| crystal | system | method | remark | charge state stable throughout the band gap of amorphous InGa3Zn2O8 [e] |
|---|---|---|---|---|
| hydrogen interstitial close to the amorphous HfO2/amorphous InGa3Zn2O8 interface | 0.2 Å into the amorphous InGa3Zn2O8 from interface 1, bonded to 1 O at charge +1, bonded to 1 Hf + 1 Zn at charge -1 | hybrid DFT (HSE06) | one site in one model; shallow levels aren't counted | 1 |
| O-vacancy defect near the interface of an amorphous Al2O3 film on amorphous InGa3Zn2O8 | 3.1 Å into the amorphous Al2O3 from interface 2, at a site bonded to 3 Al | DFT (r2SCAN) | one site in one model; shallow levels aren't counted; a lower structure may be missing | 2 |